Simulation summary

* BaSbSe2F (P-1): r2SCAN+rVV10 computed least direct gap with spin-orbit coupling 1.59 eV
* KSnF5 (C2/c): DFT (r2SCAN) computed least direct gap with spin-orbit coupling 5.77 eV
* SnNb(PO4)3 (R3c): DFT (r2SCAN) computed least direct gap with spin-orbit coupling 3.61 eV
* In<sub>2</sub>ScTlF<sub>6</sub> (R-3, #148): DFT (r2SCAN) computed least direct gap with spin-orbit coupling 3.35 eV